## Ba2Se3 (110) surface [I41md, tetragonal], 10.7-Å-thick slab
PET-MAD-S 1.6+D3(BJ) (machine-learned potential) results
surface energy γ: 0.5 J m-2

## MoWGe4 (010) surface [Cmmm, orthorhombic], 12.3-Å-thick slab
r2SCAN+SOC results
surface energy γ: 1.6 J m-2